DFT results

formula; system; functional; remark; result
amorphous In-Ga-Zn-O (In:Ga:Zn = 2:1:2); Zn atom (bonded to 4 O at 1.93 to 1.97 Å), defect-free, melt-quenched sample 3; r2SCAN; "such values missed their lab check; a learned potential made the glass"; "⁶⁷Zn quadrupole coupling constant (C_Q) 16.6 MHz; η (EFG) 0.73"
In-Zn-O in the amorphous phase (In:Zn at. ratio 1:3); Zn atom (bonded to 4 O at 1.96 to 2.03 Å), defect-free, melt-quenched sample 1; r2SCAN; "such values missed their lab check; a learned potential made the glass"; "⁶⁷Zn quadrupole coupling constant (C_Q) 37.3 MHz; η (EFG) 0.19"
low-density a-InGaZnO4 (ρ = 5.53 g/cm³); Zn atom (bonded to 4 O at 1.87 to 2.12 Å), defect-free, melt-quenched sample 5; r2SCAN with semicore states; "such values missed their lab check; a learned potential made the glass"; ⁶⁷Zn quadrupole coupling constant (C_Q) -25.0 MHz
amorphous In-Ga-Zn-O (In:Ga:Zn = 3:1:1); "Zn atom (bonded to 5 O; to 4 O without the defect; 3.68 Å from the defect) at an O vacancy holding one H (charge -1; as H on metal; the missing O was bonded to 2 In and 1 Zn; nearest metals In at 1.6 Å, In at 2.1 Å, In at 2.2 Å, Zn at 2.6 Å and Zn at 3.1 Å)"; r2SCAN; "such values missed their lab check; a learned potential made the glass; it may ionize in a larger cell; metals trap two of the electrons, and in HSE06 such forms are almost never as stable as charge +1"; "⁶⁷Zn quadrupole coupling constant (C_Q) -15.4 MHz; η (EFG) 0.75"
amorphous In-Ga-Zn oxide (In:Ga:Zn = 5:1:3); "Zn atom (bonded to 3 O; to 4 O without the defect; 1.70 Å from the defect) at an O vacancy (charge 0; the missing O was bonded to 1 Ga and 2 Zn; nearest metals Ga at 1.6 Å, Zn at 1.7 Å, Zn at 1.8 Å, In at 3.0 Å and Ga at 3.4 Å)"; HSE06 on r2SCAN geometries; "such values missed their lab check; a learned potential made the glass"; ⁶⁷Zn quadrupole coupling constant (C_Q) 14.8 MHz
Ga-Zn-O in the amorphous phase (Ga:Zn at. ratio 1:5); "Zn atom (bonded to 4 O; 2.96 Å from the defect) at interstitial H (charge +1; as a hydroxyl; nearest metals Zn at 2.6 Å, Zn at 2.7 Å, Zn at 2.8 Å, Zn at 3.0 Å and Zn at 3.0 Å)"; LAK on r2SCAN geometries; "such values missed their lab check; a learned potential made the glass; includes a lasting rearrangement of the glass"; ⁶⁷Zn quadrupole coupling constant (C_Q) 19.1 MHz
amorphous In-Ga-Zn-O (In:Ga:Zn = 1:3:6); Zn atom (bonded to 4 O at 1.92 to 2.00 Å), defect-free, melt-quenched sample 1; LAK on r2SCAN geometries; "such values missed their lab check; a learned potential made the glass; the sign means little, as η is near 1"; ⁶⁷Zn quadrupole coupling constant (C_Q) -10.9 MHz
amorphous In-Ga-Zn-O (In:Ga:Zn = 1:1:4); Zn atom (bonded to 4 O at 1.92 to 2.08 Å), defect-free, melt-quenched sample 2; r2SCAN with semicore states; "such values missed their lab check; a learned potential made the glass"; ⁶⁷Zn quadrupole coupling constant (C_Q) 31.2 MHz
amorphous In-Zn oxide (In:Zn = 1:2); "Zn atom (bonded to 5 O; 3.78 Å from the defect) at an O vacancy (charge +2; the missing O was bonded to 3 In and 2 Zn; nearest metals Zn at 2.2 Å, In at 2.4 Å, In at 2.4 Å, Zn at 2.4 Å and In at 2.6 Å)"; HSE06 on r2SCAN geometries; "such values missed their lab check; a learned potential made the glass"; ⁶⁷Zn quadrupole coupling constant (C_Q) -31.0 MHz
amorphous In-Ga-Zn-O (In:Ga:Zn = 2:1:3); "Zn atom (neighbours O at 1.91, 1.95 and 2.09 Å; H at 1.67 Å; nearest metal Zn at 2.91 Å; 1.67 Å from the defect) at interstitial H (charge -1; as H on metal; nearest metals Zn at 1.7 Å, In at 2.0 Å, Zn at 3.0 Å, In at 3.0 Å and Zn at 3.5 Å)"; r2SCAN; "such values missed their lab check; a learned potential made the glass; usually not the lowest form at this charge"; "⁶⁷Zn quadrupole coupling constant (C_Q) -19.6 MHz; η (EFG) 0.43"
amorphous In-Ga-Zn-O (In:Ga:Zn = 2:1:1); "Zn atom (bonded to 4 O; to 5 O without the defect; 2.21 Å from the defect) at an O vacancy holding two H (charge 0; as two H on metals; the missing O was bonded to 1 In, 1 Ga and 2 Zn; nearest metals In at 1.9 Å, Ga at 2.0 Å, Zn at 2.1 Å, Zn at 2.2 Å and Zn at 3.6 Å)"; HSE06 on r2SCAN geometries; "such values missed their lab check; a learned potential made the glass"; ⁶⁷Zn quadrupole coupling constant (C_Q) -23.0 MHz
amorphous In-Zn oxide (In:Zn = 1:1); "Zn atom (bonded to 5 O; 2.83 Å from the defect) at interstitial H (charge -1; as H on metal; nearest metals Zn at 1.7 Å, In at 1.8 Å, Zn at 2.7 Å, Zn at 2.8 Å and Zn at 2.8 Å)"; LAK on r2SCAN geometries; "such values missed their lab check; a learned potential made the glass; usually not the lowest form at this charge"; ⁶⁷Zn quadrupole coupling constant (C_Q) 10.7 MHz
Ga-Zn-O in the amorphous phase (Ga:Zn at. ratio 1:2); "Zn atom (bonded to 4 O; 2.42 Å from the defect) at interstitial H (charge -1; as a hydroxyl; nearest metals Zn at 2.4 Å, Ga at 2.4 Å, Zn at 2.4 Å, Zn at 2.7 Å and Zn at 2.7 Å)"; LAK on r2SCAN geometries; "such values missed their lab check; a learned potential made the glass; metals trap two of the electrons, and in HSE06 such forms are almost never as stable as charge +1"; ⁶⁷Zn quadrupole coupling constant (C_Q) -12.3 MHz
amorphous In-Ga-Zn-O (In:Ga:Zn = 1:1:2); "Zn atom (bonded to 4 O; 3.42 Å from the defect) at an O vacancy (charge +2; the missing O was bonded to 2 In and 2 Zn; nearest metals Zn at 2.1 Å, In at 2.1 Å, In at 2.5 Å, Zn at 2.7 Å and Zn at 3.3 Å)"; HSE06 on r2SCAN geometries; "such values missed their lab check; a learned potential made the glass"; ⁶⁷Zn quadrupole coupling constant (C_Q) 28.8 MHz
amorphous In-Ga-Zn-O (In:Ga:Zn = 5:1:6); "Zn atom (bonded to 4 O; 3.34 Å from the defect) at an O vacancy holding one H (charge -1; as H on metal; the missing O was bonded to 1 In, 1 Ga and 2 Zn; nearest metals Zn at 1.9 Å, Ga at 1.9 Å, In at 2.2 Å, Zn at 2.3 Å and Zn at 3.4 Å)"; LAK on r2SCAN geometries; "such values missed their lab check; a learned potential made the glass; it may ionize in a larger cell; metals trap two of the electrons, and in HSE06 such forms are almost never as stable as charge +1"; ⁶⁷Zn quadrupole coupling constant (C_Q) 37.3 MHz
amorphous In-Ga-Zn-O (In:Ga:Zn = 1:3:2); Zn atom (bonded to 4 O at 1.89 to 2.14 Å), defect-free, melt-quenched sample 4; LAK on r2SCAN geometries; "such values missed their lab check; a learned potential made the glass"; ⁶⁷Zn quadrupole coupling constant (C_Q) -32.9 MHz
Ga-Zn-O in the amorphous phase (Ga:Zn at. ratio 1:1); "Zn atom (bonded to 4 O; 3.40 Å from the defect) at interstitial H (charge -1; as a hydroxyl; nearest metals Ga at 2.4 Å, Zn at 2.4 Å, Ga at 2.7 Å, Ga at 2.8 Å and Ga at 2.8 Å)"; LAK on r2SCAN geometries; "such values missed their lab check; a learned potential made the glass; metals trap two of the electrons, and in HSE06 such forms are almost never as stable as charge +1; includes a lasting rearrangement of the glass"; ⁶⁷Zn quadrupole coupling constant (C_Q) 15.2 MHz
amorphous In-Ga-Zn-O (In:Ga:Zn = 1:2:1); "Zn atom (bonded to 4 O; 3.62 Å from the defect) at an O vacancy holding two H (charge +2; as one H on metal and a hydroxyl; the missing O was bonded to 1 In, 2 Ga and 1 Zn; nearest metals Ga at 1.7 Å, Ga at 2.2 Å, In at 2.4 Å, Zn at 2.5 Å and Zn at 3.6 Å)"; r2SCAN; "such values missed their lab check; a learned potential made the glass"; "⁶⁷Zn quadrupole coupling constant (C_Q) -21.4 MHz; η (EFG) 0.45"
In-Zn-O in the amorphous phase (In:Zn at. ratio 1:5); Zn atom (bonded to 4 O at 1.92 to 2.02 Å), defect-free, melt-quenched sample 1; LAK on r2SCAN geometries; "such values missed their lab check; a learned potential made the glass"; ⁶⁷Zn quadrupole coupling constant (C_Q) -17.6 MHz
amorphous In-Ga-Zn oxide (In:Ga:Zn = 1:4:1); Zn atom (bonded to 4 O at 1.86 to 2.01 Å), defect-free, quenched sample 1; HSE06 on r2SCAN geometries; "such values missed their lab check; a learned potential made the glass"; ⁶⁷Zn quadrupole coupling constant (C_Q) -23.8 MHz
amorphous In-Ga-Zn-O (In:Ga:Zn = 4:2:3); "Zn atom (bonded to 3 O and 1 H; to 4 O without the defect; 2.07 Å from the defect) at an O vacancy holding one H (charge +1; as H on metal; the missing O was bonded to 2 In and 1 Zn; nearest metals In at 2.0 Å, Zn at 2.1 Å, In at 2.1 Å, Ga at 3.5 Å and In at 3.5 Å)"; LAK on r2SCAN geometries; "such values missed their lab check; a learned potential made the glass"; ⁶⁷Zn quadrupole coupling constant (C_Q) 53.8 MHz
amorphous In-Ga-Zn-O (In:Ga:Zn = 3:1:2); "Zn atom (bonded to 4 O; 3.36 Å from the defect) at an O vacancy holding one H (charge +1; as H on metal; the missing O was bonded to 3 In; nearest metals In at 2.1 Å, In at 2.2 Å, In at 2.6 Å, Zn at 3.3 Å and Zn at 3.5 Å)"; r2SCAN; "such values missed their lab check; a learned potential made the glass"; "⁶⁷Zn quadrupole coupling constant (C_Q) 24.9 MHz; η (EFG) 0.75"
amorphous In-Ga-Zn-O (In:Ga:Zn = 2:2:1); Zn atom (bonded to 4 O at 1.89 to 2.02 Å), defect-free, melt-quenched sample 3; HSE06 on r2SCAN geometries; "such values missed their lab check; a learned potential made the glass"; ⁶⁷Zn quadrupole coupling constant (C_Q) -26.6 MHz